Calculated properties

Crystal  Symmetry  System  Method  Result  lab value
YSb2O4I  P4/mmm  -  r²SCAN+rVV10  mass density 6.36 g/cm3; energy relative to the most stable decomposition products 19 meV atom⁻¹; energy of cohesion 4.96 eV/atom  -
LuOs3B2  P6/mmm  -  r2SCAN  mass density 16.18 g/cm3; energy relative to the most stable decomposition products 83 meV atom⁻¹; energy of cohesion 7.16 eV/atom; electronic density of states at the Fermi level N(E_F) 0.44 per eV per atom  -
La3Tl  Pm-3m  -  r2SCAN  mass density 7.88 g/cm3; energy relative to the most stable decomposition products 3 meV atom⁻¹; energy of cohesion 3.79 eV/atom; electronic density of states at the Fermi level N(E_F) 1.13 per eV per atom  -
GaBr3  P63/mmc  -  r²SCAN+D4  mass density 3.82 g/cm3; energy relative to the most stable decomposition products 287 meV atom⁻¹  GaBr3 (Pbca): density 3.74 g/cm³
K2Au  Fm-3m  -  PBE  mass density 3.47 g/cm3; energy relative to the most stable decomposition products 20 meV atom⁻¹; energy of cohesion 1.78 eV/atom; electronic density of states at the Fermi level N(E_F) 0.90 per eV per atom  -
BaCaPd  Pnma  -  r2SCAN  mass density 4.24 g/cm3; energy of cohesion 3.21 eV/atom  -
CsScO2  R3m  -  PBEsol  mass density 5.53 g/cm3  -
Y4PdTe4  P-43m  -  r2SCAN  mass density 6.41 g/cm3; energy relative to the most stable decomposition products 178 meV atom⁻¹; energy of cohesion 4.64 eV/atom; electronic density of states at the Fermi level N(E_F) 0.54 per eV per atom  -
KYSi  P4/nmm  -  r2SCAN  mass density 2.51 g/cm3; energy relative to the most stable decomposition products 238 meV atom⁻¹; energy of cohesion 3.58 eV/atom  -
LuCl3  P63/mmc  -  r²SCAN+D4  mass density 3.65 g/cm3; energy relative to the most stable decomposition products 112 meV atom⁻¹  LuCl3 (monoclinic, C2/m): density 3.98 g/cm³ (298 K, X-ray density)
Sr5Cu6ThO12  P4/mmm  -  r²SCAN+rVV10  mass density 6.13 g/cm3; energy relative to the most stable decomposition products 58 meV atom⁻¹; energy of cohesion 5.26 eV/atom  -
YGaTeO6  P312  -  r2SCAN  mass density 5.76 g/cm3; energy relative to the most stable decomposition products -14 meV atom⁻¹; energy of cohesion 5.17 eV/atom  -
Li2Be3Si  P-3  -  r2SCAN  mass density 1.53 g/cm3; energy relative to the most stable decomposition products 63 meV atom⁻¹; energy of cohesion 3.29 eV/atom; electronic density of states at the Fermi level N(E_F) 0.15 per eV per atom  -
NbO2F  Imma  -  r2SCAN  mass density 4.12 g/cm3; energy of cohesion 6.20 eV/atom  NbO2F (cubic, Pm-3m): density 4 g/cm³ (298 K)
B1 ZrN  -  -  r²SCAN+rVV10  mass density 7.29 g/cm3; energy of cohesion 7.41 eV/atom; electronic density of states at the Fermi level N(E_F) 0.32 per eV per atom  density 7.32 g/cm³ (fcc), cohesive energy 7.25 eV per atom (NaCl type)
Sc2Cr3Si4  Pnma  -  r2SCAN  mass density 4.52 g/cm3; energy relative to the most stable decomposition products 11 meV atom⁻¹; energy of cohesion 4.65 eV/atom; electronic density of states at the Fermi level N(E_F) 0.41 per eV per atom  -
Ba2Mg2GeN4  Ibam  -  r2SCAN  mass density 5.32 g/cm3; energy relative to the most stable decomposition products 45 meV atom⁻¹; energy of cohesion 4.15 eV/atom  -
YAlSi  Cmcm  -  PBE  mass density 4.05 g/cm3; energy relative to the most stable decomposition products -4 meV atom⁻¹; energy of cohesion 4.70 eV/atom; electronic density of states at the Fermi level N(E_F) 0.31 per eV per atom  -
MgBeC  P4/nmm  -  r2SCAN  mass density 2.77 g/cm3; energy relative to the most stable decomposition products 185 meV atom⁻¹; energy of cohesion 4.33 eV/atom  -
Tl2PbSb  P4/nmm  -  r2SCAN  mass density 9.87 g/cm3; energy relative to the most stable decomposition products 44 meV atom⁻¹; electronic density of states at the Fermi level N(E_F) 0.36 per eV per atom  -
RbTlBi2S4  P2/m  -  r2SCAN  mass density 6.18 g/cm3; energy relative to the most stable decomposition products -1 meV atom⁻¹; energy of cohesion 3.10 eV/atom  -
KSi2P3  P-4m2  -  r2SCAN  mass density 2.45 g/cm3; electronic density of states at the Fermi level N(E_F) 0.15 per eV per atom  -
NaCaVO4  P21  no spin  r2SCAN  mass density 2.84 g/cm3; energy of cohesion 5.50 eV/atom  -
NaCuIn2O4  P-3m1  -  r2SCAN  mass density 6.07 g/cm3; energy relative to the most stable decomposition products 13 meV atom⁻¹; energy of cohesion 4.24 eV/atom  -
Cs2GeBrCl3  Aem2  -  r²SCAN+rVV10  mass density 3.53 g/cm3; energy relative to the most stable decomposition products 33 meV atom⁻¹; energy of cohesion 3.27 eV/atom  -
KNdPdO3  C2/m  -  r2SCAN  mass density 6.00 g/cm3; energy relative to the most stable decomposition products -12 meV atom⁻¹  -
Sc3Se8  R-3  -  r2SCAN  mass density 4.60 g/cm3; energy relative to the most stable decomposition products 175 meV atom⁻¹; energy of cohesion 4.11 eV/atom  -
ZrNb2AsTe3  P21/m  -  r²SCAN+rVV10  mass density 6.79 g/cm3; energy relative to the most stable decomposition products 42 meV atom⁻¹; energy of cohesion 5.10 eV/atom; electronic density of states at the Fermi level N(E_F) 0.50 per eV per atom  -
Th4Ge3  I-43d  -  r2SCAN  mass density 10.06 g/cm3; energy relative to the most stable decomposition products 36 meV atom⁻¹; energy of cohesion 5.82 eV/atom; electronic density of states at the Fermi level N(E_F) 0.75 per eV per atom  -
Th2Hg  I4/mcm  -  r2SCAN  mass density 12.41 g/cm3; energy relative to the most stable decomposition products -16 meV atom⁻¹; energy of cohesion 4.32 eV/atom; electronic density of states at the Fermi level N(E_F) 1.05 per eV per atom  -
Y5C3H4  R-3m  -  r2SCAN  mass density 4.66 g/cm3; energy relative to the most stable decomposition products 68 meV atom⁻¹; energy of cohesion 4.97 eV/atom; electronic density of states at the Fermi level N(E_F) 0.16 per eV per atom  -
CsTaCl6  R-3  -  r²SCAN+rVV10  mass density 3.87 g/cm3; energy relative to the most stable decomposition products 7 meV atom⁻¹; energy of cohesion 4.04 eV/atom  -